Computed values

1. LaRh2P2 (lanthanum rhodium phosphide) (space group I4/mmm, tetragonal), (100) surface, 8.3 Å film: BEEF-vdW density of states N(E) averaged over approximately EF ± 0.2 eV 0.612 states/eV per atom
2. ScIrO4 (space group P21/c), (001) surface, 10.6 Å film: DFT-r2SCAN density of states N(E) averaged over approximately EF ± 0.2 eV 0.575 states/eV per atom